rock-salt LaAs (Fm-3m), -0.5% uniaxial strain along [111]; revPBE+D3(BJ); lowest optical phonon frequency at Γ (imaginary shown as negative): 142.5 1/cm